SiCl3F(ads) → SiCl2F(ads) + Cl(ads) on CoSi(100) with mixed Co/Si termination; RPBE//rev-vdW-DF2 (remark: DFT didn't follow the whole path); energy of the activated complex relative to the reactant in the gas phase: 0.83 eV
bare monoclinic HfO2(-111), ordered monolayer of the alcohol C8H18O (R-OH → RO* + H*, R = octyl, H* on a surface anion), 2.29 molecules per nm², 1 per cell; BEEF-vdW on rev-vdW-DF2 geometries (remark: this kind of calculation missed its lab check; such changes were mostly too negative); surface-dipole contribution to the work function change on coating (vacuum-level step, no band bending): -0.75 eV